HSE06+D3(BJ) predicts that WVS3Se (space group P3m1) has a net magnetization of 0.2 μB/atom.

GGA-PBEsol predicts that Sc3Co2Ga (space group P4/mmm) (uniaxial ε_[001] = -3.6%, ε⊥ = 0) has a net magnetization of 0.1 μB/atom.

N12 predicts that MgFe2O3 (space group C2/m) (under 4.5 GPa pressure) (remark: not the ground state) has a net magnetization of 0.0 μB/atom.

r2SCAN+rVV10 gives Mn6SSe2Te3 (space group Pm) (on the lattice of Mg6SSe2Te3) a net magnetization of 2.5 μB/atom.

r²SCAN gives Ti3CrN4 (space group Pm-3m) a net magnetization of 0.3 μB/atom.

GGA-PBEsol gives MnSiAl (space group P42/mmc) a net magnetization of 0.3 μB/atom.

HSE predicts that CuGeF6 (space group P-1) (biaxially strained by -1% in the (001) plane) has a net magnetization of 0.1 μB/atom.

r2SCAN+SOC gives VPbO2 (space group R-3m) a net magnetization of 0.5 μB/atom.

PBEsol+SOC predicts that brannerite-type copper metavanadate (space group C2/m) has a net magnetization of 0.1 μB/atom.

GGA-PBEsol gives ilmenite-type sodium manganese trichloride (biaxially strained by -3% in the (11-20) plane) a net magnetization of 1.0 μB/atom.

r²SCAN gives Ru3Cu2Ag (space group P3m1) (on the lattice of Ru3Ir2Ag) a net magnetization of 0.2 μB/atom.

r²SCAN gives LiRuF6 (space group P312) (+1.2% biaxial strain in the (0001) plane) a net magnetization of 0.4 μB/atom.